{"formula": "HfWO₅", "sg": "Pmc2₁, No. 26", "case": "on the lattice of TiWO5", "xc": "GGA-PBEsol", "hole mass (harmonic mean over directions) [m_e]": 4.808}
{"formula": "β-quartz silicon dioxide", "case": "at 10 GPa", "xc": "LDA", "remark": "doubtful", "hole mass (harmonic mean over directions) [m_e]": 2.154}
{"formula": "Au2In", "sg": "I4/mmm", "xc": "PBEsol+D3(BJ)", "remark": "doubtful", "mean Fermi velocity [10⁵ m/s]": 11.54}
{"formula": "Ga₂Al₂P₃As", "sg": "Amm2, No. 38", "xc": "PET-OMat-S (machine-learned potential)", "energy of formation [eV/atom]": -0.49}
{"formula": "SnGeS₄", "sg": "I4̄, No. 82", "case": "+2.4% uniaxial strain along [100], other dimensions held", "xc": "PBE0@PBE", "calculated band gap [eV]": 3.81}
{"formula": "FeRu", "sg": "Pm-3m", "xc": "GGA-PBEsol", "remark": "not the ground state", "density of states within about 0.2 eV of the Fermi level [states/eV per atom]": 1.257, "mean Fermi velocity [10⁵ m/s]": 4.157, "spin polarisation near the Fermi level [%]": -23.07, "shear modulus (Hill average) [GPa]": 106.9, "Young's modulus (Hill average) [GPa]": 281.3, "elastic constant C12 [GPa]": 221.5}
{"formula": "InAlPSb", "sg": "P4̄m2, No. 115", "case": "-1% uniaxial strain along [100]", "xc": "GGA-PBEsol", "volume [Å³/atom]": 26.9}
{"formula": "Si2GeSn", "sg": "P-4m2", "case": "+2.4% biaxial strain in the (001) plane", "xc": "HSE", "calculated smallest direct gap [eV]": 0.538}